Ba2ZrTaO6 (Fm-3m) was studied in PBEsol, where its heat of formation equals -3.19 eV/atom.

Within PBEsol, a neutral Hf vacancy (site 2 of 2) in Hf3ZrO8 (I-42m) (24-atom cell) (remark: doubtful: the cell may not be fully relaxed) is found to have a mean outward NN displacement Δr around the defect of 0.194 Å and a largest atomic shift in the host crystal of 0.264 Å.

Within PBE, the (001) surface of ZnBi2O6 (P42/mnm) (5.0 Å film) is found to have an average nearest-neighbor distance ⟨d_NN⟩ of 1.994 Å, an extent of the slab's atomic coordinates along the surface normal of 3.874 Å and a shortest interatomic distance of 1.979 Å.

A neutral Ge-on-Si antisite in Hf2V2GeSi (P4mm) (24-atom cell) was studied in r2SCAN+SOC, where its density of states N(E) averaged over approximately E_F ± 0.4 eV equals 0.421 states/eV per atom.

Within PBE, MoSiO4 (Cmmm) is found to have a heat of formation of -2.11 eV/atom.

InAlGaN3 (Cc) was studied in PBEsol, where its ρ_calc equals 5.738 g/cc, its average nearest-neighbor distance ⟨d_NN⟩ equals 1.945 Å, its cell parameter a equals 9.830 Å, its b equals 5.661 Å, its unit-cell parameter c equals 5.274 Å and its lattice angle β of the conventional cell equals 90.09 deg.

Within LDA, Ba3Zr2Nb2O12 (#166) is found to have a harmonic mean of the directional hole effective masses of 1.318 m_e.

A neutral Si vacancy (next to 2 C) in Si5C4Ge (#8) (30-atom supercell, referenced to the pure elements) was studied in r2SCAN, where its defect formation energy equals 0.78 eV.

Within PBEsol, substitutional Nb on the Cr site in A15 Cr3Si (dopant: Nb, 16.7%) is found to have a cell parameter a of 4.581 Å, a mean distance between the dopant and its 14 nearest neighbours of 2.676 Å and a ΔV_atom/V_atom of 8.003 %.

Within PBEsol, Pb2ZrNbO6 (#225) is found to have a volume of 13.7 Å^3/atom.

Within r2SCAN+D3(BJ), a sheet of Bi2Sb2Se3Te3 (Pm) (1 layer) (remark: doubtful: it includes the strain energy of another functional's geometry) is found to have a heat of formation of -0.20 eV/atom.

Within PBE, a (100)-oriented surface of YNi2B2C (#139) (slab thickness = 7.0 Å) (remark: doubtful: it includes the strain energy of another functional's geometry) is found to have a surface formation energy of 2.15 J/m².

A neutral N vacancy (site 2 of 3) in Hf3Zr2N5 (#166) (calculated in a cell of 30 atoms) was studied in PBE, where its density of states N(E) averaged over approximately E_F ± 0.4 eV equals 0.338 states/eV per atom.

Within SCAN, a neutral O vacancy in α-cristobalite SiO2 (#92) (24-atom simulation cell, Si-rich chemical potentials) (remark: doubtful: it includes the strain energy of another functional's geometry) is found to have a defect formation energy of 1.04 eV.

Within r2SCAN, substitutional In on the Si site in TiSiC2 (#160) (1 of 7 replaced) is found to have a max. atomic spin moment m_s of 0.091 μB.

Within PBE+D3(BJ), a (110)-oriented surface of tetragonal AgGaS2 (slab thickness = 8.0 Å) is found to have an ionization potential of 5.98 eV.